With HSE06 hybrid DFT, we obtain for Cu2InAlS4 [I-4] a formation enthalpy of -0.81 eV/atom.

Calculations on Y3Al2InN6 [C2/m] with TM yield a formation enthalpy of -1.09 eV/atom.

Calculations on Cu2MgSiSe2Te2 [C2] with HSE06 hybrid DFT yield a formation enthalpy of -0.54 eV/atom.

Calculations on In4PAs3 [C2/m] with BEEF-vdW yield a formation enthalpy of 0.00 eV/atom.

With r2SCAN meta-GGA, we obtain for RbCd2BO3Cl2 [R32] a formation enthalpy of -1.87 eV/atom.

Calculations on ZnHg4Se5 [I-4m2] with optPBE-vdW yield a formation enthalpy of -0.22 eV/atom.

Calculations on YAu3P [P4mm] with rSCAN yield a formation enthalpy of -0.55 eV/atom.

With PET-OMat-S (machine-learned potential), we obtain for CdHgZn3S3Te2 [Cm] a formation enthalpy of -0.51 eV/atom.